| Compound | Case | Functional | Remark | Calculated average energy of the spin-majority Be p gap state, referenced to the valence-band maximum [eV] | Calculated E_min − E_VBM of the majority-spin Be p in-gap band [eV] | Calculated upper edge of the majority-spin beryllium p level in the band gap above the valence-band maximum [eV] | Degree of filling of the majority-spin beryllium p level in the forbidden gap [%] | Majority-spin Be p gap-level weight on Be [%] |
|---|---|---|---|---|---|---|---|---|
| Be-substituted 4H-SiC (P63mc, 2.78% of C atoms replaced, dopant density 1.3×10²¹ cm⁻³) | periodic array of neutral dopants, site beside 4 Si (quasi-cubic), at the undoped r2SCAN lattice, site symmetry 3m, no spin-orbit coupling | TASK on r²SCAN geometries | not checked against measurements; another form is close in energy, and other methods may prefer it; the valence band edge is ill-defined | 0.52 | 0.14 | 0.69 | 100 | 27 |